DFT results

compound, symmetry, case, functional, remark, "E_int − E_min, with E_int for the true interstitial and E_min for the lowest-energy form, on a host site [eV]"
ZrB2, P6/mmm, Au migration by the interstitial mechanism, PBEsol on r2SCAN geometries, not checked against measurements, 4.46